1. 4H-SiC (space group P63mc), Mg on Si's site next to interstitial F, 4H polytype, charge 0, Cs symmetry, local vibrational mode: the 2nd highest of 6, mainly a stretch of C-F: r²SCAN (remark: may lie within the host's longitudinal optical band) fraction of the mode's kinetic energy localized on the defect's F atom 0.39, fraction of the mode's kinetic energy on a C atom 1.45 Å from the defect's F atom 0.34, fraction of the mode's kinetic energy localized on the defect's Mg atom 0.03, vibration angle of the defect's F atom with respect to the c-axis 4 deg
2. hexagonal gallium(III) nitride, P–Mn defect pair (P_N–Mn_Ga), charge +1, Cs but nearly C3v symmetry, local vibrational mode: the 2nd highest of 3, in a phonon gap: r²SCAN fraction of the mode's kinetic energy localized on the defect's P atom 0.74, greater of the fractional contributions to the mode kinetic energy from the 2 Ga neighbours 2.24 Å away from the P of the defect 0.13, lower of the kinetic energy distribution (KED) fractions for the 2 gallium atoms 2.24 Å from the defect's phosphorus 0.09, vibration angle of the defect's P atom with respect to the c-axis 87 deg